At the r²SCAN level, hexagonal Y₃NiGa₃Si₂ (No. 189) shows an electronic DOS in a window of about ±0.2 eV centered on the Fermi energy of 0.455 states/eV per atom. According to HISS, a (001)-oriented surface of tetragonal FeAlGe (No. 129) (10.9 Å film) has an electronic DOS in a window of about ±0.2 eV centered on the Fermi energy of 0.371 states/eV per atom. According to HSE, a (010)-oriented surface of orthorhombic Ca₄AuSnN₂ (No. 38) (5.2 Å film) has an electronic DOS in a window of about ±0.2 eV centered on the Fermi energy of 0.205 states/eV per atom. According to HSE, the (101) surface of MnFeAl4 (P4/mmm) (5.6 Å film) has an electronic DOS in a window of about ±0.2 eV centered on the Fermi energy of 0.414 states/eV per atom, a spin polarization P close to the Fermi level of -36.18 % and a maximum local spin moment of 3.774 μB. According to MS-PBEl, a (110)-oriented surface of tetragonal NbCo₂Al₃ (No. 123) (4.0 Å film) has an electronic DOS in a window of about ±0.2 eV centered on the Fermi energy of 0.700 states/eV per atom. At the HSE03 level, a (112̄0)-oriented surface of rhombohedral TiNb₃CN₃ (No. 160) (4.6 Å film) shows an electronic DOS in a window of about ±0.2 eV centered on the Fermi energy of 0.487 states/eV per atom. According to HSE06+D3(BJ), a sheet of Cu2Te (Cmcm) (2 layers) (remark: doubtful: the k-mesh, or the interpolation on it, may be too coarse) has an electronic DOS in a window of about ±0.2 eV centered on the Fermi energy of 0.468 states/eV per atom. According to MS0, TmIn3 (Pm-3m) has an electronic DOS in a window of about ±0.2 eV centered on the Fermi energy of 2.018 states/eV per atom, a ⟨vF⟩ of 1.970 10⁵ m/s, a spin polarization P close to the Fermi level of -79.15 % and a maximum local spin moment of 1.451 μB. According to GGA-PBEsol, the (110) surface of Hf3MoRu2 (P4/mmm) (6.8 Å film) has an electronic DOS in a window of about ±0.2 eV centered on the Fermi energy of 1.234 states/eV per atom. At the r²SCAN+rVV10 level, a (110)-oriented surface of tetragonal Hf₃Au₅ (No. 123) (12.4 Å film) shows an electronic DOS in a window of about ±0.2 eV centered on the Fermi energy of 0.500 states/eV per atom. At the GGA-PBEsol level, the (110) surface of RhAuGa3 (C2/m) (4.4 Å film) shows an electronic DOS in a window of about ±0.2 eV centered on the Fermi energy of 0.370 states/eV per atom. According to optB88-vdW, a (110)-oriented surface of tetragonal Sc₄Ru₃Si (No. 123) (11.4 Å film) has an electronic DOS in a window of about ±0.2 eV centered on the Fermi energy of 0.617 states/eV per atom. According to GGA-PBEsol, rhombohedral Sr₄S₃ (No. 166) has an electronic DOS in a window of about ±0.2 eV centered on the Fermi energy of 0.319 states/eV per atom, a G_Hill of 19.79 GPa, a VRH Young's modulus of 50.67 GPa, a c11 of 69.85 GPa, a c12 of 23.71 GPa and a c13 of 22.09 GPa. According to DFT-LDA, a (100)-oriented surface of orthorhombic Ag₅Se₂S (No. 44) (4.4 Å film) (remark: doubtful) has an electronic DOS in a window of about ±0.2 eV centered on the Fermi energy of 0.322 states/eV per atom. According to rev-vdW-DF2, a (101̄0)-oriented surface of trigonal Hf₂N (No. 164) (16.7 Å film) has an electronic DOS in a window of about ±0.2 eV centered on the Fermi energy of 0.922 states/eV per atom. At the GGA-PBEsol level, a (100)-oriented surface of tetragonal Ag₂Cu₅ (No. 139) (4.1 Å film) shows an electronic DOS in a window of about ±0.2 eV centered on the Fermi energy of 0.296 states/eV per atom. According to r²SCAN, cubic TiTaMoRh (No. 216) has an electronic DOS in a window of about ±0.2 eV centered on the Fermi energy of 0.440 states/eV per atom and a ⟨vF⟩ of 3.526 10⁵ m/s. At the GGA-PBEsol level, rhombohedral Ba₂RhNi₂ (No. 166) shows an electronic DOS in a window of about ±0.2 eV centered on the Fermi energy of 0.807 states/eV per atom, a c11 of 114.2 GPa, a c12 of 42.66 GPa, a c13 of 1.87 GPa, a c33 of 30.27 GPa and a c44 of -1.33 GPa. At the HSEsol level, the (001) surface of YScIr (Pnma) (4.3 Å film) shows an electronic DOS in a window of about ±0.2 eV centered on the Fermi energy of 0.574 states/eV per atom. According to GGA-PBEsol, a (100)-oriented surface of orthorhombic Cu₂BSe₃ (No. 36) (11.0 Å film) has an electronic DOS in a window of about ±0.2 eV centered on the Fermi energy of 0.607 states/eV per atom. At the rVV10 level, a 2D slab of monoclinic TaW₂S₃Se₃ (No. 8) (3 layers) shows an electronic DOS in a window of about ±0.2 eV centered on the Fermi energy of 0.364 states/eV per atom. At the r²SCAN+rVV10 level, a (010)-oriented surface of monoclinic TlNi₃O₆ (No. 12) (4.2 Å film) shows an electronic DOS in a window of about ±0.2 eV centered on the Fermi energy of 0.820 states/eV per atom. According to r²SCAN, rhombohedral GeSb₂Se₂Te₂ (No. 166) has an electronic DOS in a window of about ±0.2 eV centered on the Fermi energy of 0.112 states/eV per atom. According to MS-B86bl, monoclinic V₆Mo₂Mn (No. 12) has an electronic DOS in a window of about ±0.2 eV centered on the Fermi energy of 0.999 states/eV per atom.